First-principles data

RPBE on r2SCAN geometries gives In migration by the vacancy mechanism in Ni3Si (space group Pm-3m) (starting from In on Ni's site and a vacancy of Ni, whose lowest pair has In moved to Si's site) (remark: the same calculation in r2SCAN missed its lab check; an upper bound) an activation energy of diffusion at a fixed vacancy concentration of 0.60 eV.

PBEsol on r2SCAN geometries predicts that vacancy-mediated Sb diffusion in TaN (space group P-6m2) (substituting for Ta, as a complex with a vacant Ta site) (remark: the same calculation in r2SCAN missed its lab check) has an activation energy of diffusion at a fixed vacancy concentration of 3.32 eV.

PBEsol on r2SCAN geometries predicts that vacancy-mediated Na diffusion in Ti2CN (space group I41/amd) (alloy with ordered site occupancy, diffusing atom at a Ti lattice site, forming a pair with a missing Ti atom) (remark: the same calculation in r2SCAN missed its lab check) has an activation energy of diffusion at a fixed vacancy concentration of 4.38 eV.

RPBE on r2SCAN geometries predicts that vacancy-mediated Ag diffusion in ScAl (space group Pm-3m) (substituting for Al, as a complex with a vacant Al site) (remark: the same calculation in r2SCAN missed its lab check; the whole cell distorts, so it may depend on the cell's size; an upper bound) has an activation energy of diffusion at a fixed vacancy concentration of 2.40 eV.